DFT results

formula, functional, Mg height above the topmost atoms of the clean surface [Å], Mg off-centering distance [Å], Mg–Ru nearest-neighbour distance [Å], Bader effective charge of Mg [e], maximum displacement of the host atoms [Å]
substitutional Mg at a site 0.3 Å below the Ru(10-11) surface, rev-vdW-DF2, 0.32, 0.63, 2.65, 1.39, 0.12